First-principles data

LAK on r²SCAN geometries predicts that an O atom (bonded to 2 In and 2 Zn; 3.53 Å from the defect) at an O vacancy holding one H (charge +1; as H on metal; the missing O was bonded to 1 In, 1 Ga and 1 Zn; nearest metals In at 2.1 Å, Zn at 2.4 Å, Ga at 3.3 Å, In at 3.5 Å and Zn at 3.7 Å) in a-InGaZnO4 (low density, 5.24 g/cc) (remark: such values missed their lab check; a learned potential made the glass; includes a lasting rearrangement of the glass) has a quadrupole coupling C_Q of ¹⁷O of -1.60 MHz.